Calculated properties

Calculations on tungsten interstitial in amorphous HfAl2O5 (q = +1, E_F = E_g/2 above the VBM, average of the lowest-energy sites of all cells) with DD-PBE0 on r2SCAN geometries (remark: not checked against measurements; a learned potential made the glass; the glass settled further in some cells) yield a solution energy (atomic W reference) of -3.45 eV. With r²SCAN, we obtain for Cl trapped at a vacancy of Si in WSi2 [I4/mmm] (Cl next to 5 W and 5 Si, including the vacancy's formation, Cl taken from HCl with release of H2, removed Si referred to the pure element) (remark: not checked against measurements; vacancy energies converge slowly with the cell's size in this crystal) a dissolution energy neglecting zero-point vibrations of 5.12 eV and a dissolution energy including zero-point vibrational energy of 5.12 eV.